When β-Ge3N4 in P63/m (+3% uniaxial strain along [0001]) is calculated with PBEsol0, the calculated smallest valence-to-conduction band gap at the same k-point is 4.084 eV.
When rock-salt rubidium bromide in Fm-3m (at 0.5 GPa) is calculated with HSE06@PBE, the calculated smallest valence-to-conduction band gap at the same k-point is 5.463 eV. Experiment gives RbBr (rocksalt, Fm-3m) at ambient pressure a band gap of 7.4 eV.